First-principles data

Task: estimate the r2SCAN+rVV10 result for the (11-22) surface of BiZr2O2 (space group P-3m1) (remark: perhaps lowered by a distortion).
Answer: surface energy σ 0.74 J/m2

Q: What does r2SCAN+rVV10 give for the (20-21) surface of Sc$_{3}$PdAl$_{3}$Ge$_{2}$ (space group P-62m)?
A: The surface energy σ is 1.58 J/m2.